Calculations on the ALD surface step Ir(CH2CHCH2)3* + O* → Ir(CH2CHCH2)2(CH2CHCH)* + OH* on Ir(111) with 7.4 nm⁻² of preadsorbed O (surface cell area 1.61 nm²) with r²SCAN+rVV10//rev-vdW-DF2 (remark: the same calculation in rev-vdW-DF2 missed its lab check on clean surfaces' barriers; the barrier may be far too high, as the path may not begin at the reactant's lowest pose) yield an activation barrier from the separately adsorbed reactants of 1.35 eV.
With RPBE//rev-vdW-DF2, we obtain for Al(CH3)3* + WBr5* → Al(CH3)3Br* + WBr4* on W(110) (remark: only an estimate, as no saddle converged; the top lies below the separated reactants or products) an activation barrier from the separately adsorbed reactants of -0.21 eV.
With rev-vdW-DF2, we obtain for the reaction Al(CH3CH(CH2)CH3)3* + RuCl2(CO)3* → Al(CH3CH(CH2)CH3)3Cl* + RuCl(CO)3* on Al/Ru-terminated RuAl(110) (remark: this method missed its lab check; close to its periodic image, so may depend on the cell's size; a much lower path may exist; only an estimate, as no saddle converged) an activation barrier from the separately adsorbed reactants of 3.36 eV.
With RPBE//rev-vdW-DF2, we obtain for the reaction Ti(N(CH3)2)2Cl2* + H* → Ti(N(CH3)2)2Cl* + HCl* on Si-terminated C49-TiSi2(021) (axes a < c < b) an activation barrier from the separately adsorbed reactants of 1.46 eV.
Calculations on the reaction NiCl2* + SiCl3* → NiCl* + SiCl4* on Ni/Si-terminated NiSi(010) (axes b < a < c) with rev-vdW-DF2 (remark: this method missed its lab check; the top lies below the separated reactants or products) yield an activation barrier from the separately adsorbed reactants of 0.56 eV.
With RPBE//rev-vdW-DF2, we obtain for the reaction Ta(Cp)* + H* → Ta* + CpH* on N-terminated ε-TaN(10-11) (remark: only an estimate, as no saddle converged) an activation barrier from the separately adsorbed reactants of 4.09 eV.
With RPBE//rev-vdW-DF2, we obtain for the surface reaction H2* + I* → HI* + H* on the Si-terminated Mo5Si3(110) surface an activation barrier from the separately adsorbed reactants of 1.48 eV.
Calculations on the reaction AlH(CH3)2Cl* + NiCl* → AlH(CH3)Cl* + Ni(CH3)Cl* on Al-terminated NiAl(100) with r²SCAN+rVV10//rev-vdW-DF2 (remark: the same calculation in rev-vdW-DF2 missed its lab check; a bond is so stretched that an adsorbate may be little more than its pieces) yield an activation barrier from the separately adsorbed reactants of 0.49 eV.
With r²SCAN+rVV10//rev-vdW-DF2, we obtain for the elementary step CH3C(O)2CHC(CH2)O* + O* → CH3C(O)2CHC(CH)O* + OH* on Rh(100) (remark: the same calculation in rev-vdW-DF2 missed its lab check) an activation barrier from the separately adsorbed reactants of 1.48 eV.
Calculations on the reaction MoHCp(CO)3* + O* → MoHCp(CO)2* + CO2* on Mo(110) precovered with 11.4 O per nm² (1.75 nm² cell) with r²SCAN+rVV10//rev-vdW-DF2 (remark: the same calculation in rev-vdW-DF2 missed its lab check on clean surfaces' barriers; a bond is so stretched that an adsorbate may be little more than its pieces; it may split as it lands; the layer rearranges into a lower form than its reference; the layer has a lower arrangement that the search missed; the barrier may be far too high, as the path may not begin at the reactant's lowest pose; the layer rearranges into a higher form than its reference, and a lower one may exist) yield an activation barrier from the separately adsorbed reactants of 2.92 eV.
With RPBE//rev-vdW-DF2, we obtain for the reaction Ru(acac)2(CO)2* + H* → Ru(acac)(CO)2* + Hacac* on Ru(0001) precovered with 7.5 H per nm² (1.59 nm² cell, Hacac: acetylacetone (enol), acac: acetylacetonate) (remark: only an estimate, as no saddle converged) an activation barrier from the separately adsorbed reactants of 1.70 eV.
Calculations on the surface reaction of adsorbed MoOCl4 with adsorbed H, giving adsorbed MoOCl3 and HCl, on Si-terminated tetragonal MoSi2(112) carrying 7.3 pre-adsorbed H per nm² (surface cell area 1.24 nm²) with r²SCAN+rVV10//rev-vdW-DF2 (remark: the same calculation in rev-vdW-DF2 missed its lab check on clean surfaces' barriers; the layer rearranges into a higher form than its reference, and a lower one may exist; the surface itself rearranges; the barrier may be too low, as DFT didn't follow the whole path; DFT didn't follow the whole path; further bonds break past the saddle) yield an activation barrier from the separately adsorbed reactants of 2.06 eV.
Calculations on the reaction Cu(hfac)(cod)* + H* → Cu(cod)* + Hhfac* on Al/Cu-terminated η2-CuAl(001) (axes b < c < a) (Hhfac: hexafluoroacetylacetone (enol), cod: 1,5-cyclooctadiene, hfac: hexafluoroacetylacetonate) with rev-vdW-DF2 (remark: this method missed its lab check; an adsorbed state has a lower form, perhaps behind a barrier; a lower path, on which other bonds change too, may exist; the path's real top is probably higher; probably too high; only an estimate, as no saddle converged) yield an activation barrier from the separately adsorbed reactants of 1.27 eV.
With optB88-vdW//rev-vdW-DF2, we obtain for the β-Mo2N(001) surface reaction Mo(NH)F4(ad) + H(ad) → Mo(NH)F3(ad) + HF(ad) (Mo/N termination) (remark: the same calculation in rev-vdW-DF2 missed its lab check; only an estimate, as no saddle converged) an activation barrier from the separately adsorbed reactants of 2.05 eV.
Calculations on the reaction AlCl2* + CuCl* → AlCl3* + Cu* on Al/Cu-terminated θ-CuAl2(101) with RPBE//rev-vdW-DF2 (remark: only an estimate, as no saddle converged) yield an activation barrier from the separately adsorbed reactants of 0.54 eV.
Calculations on the reaction Zr(CH3O)* + H* → Zr* + CH3OH* on Si-terminated ZrSi2(021) (axes c < a < b) with optB88-vdW//rev-vdW-DF2 (remark: the same calculation in rev-vdW-DF2 missed its lab check; the path's real top is probably higher; only an estimate, as no saddle converged) yield an activation barrier from the separately adsorbed reactants of 2.34 eV.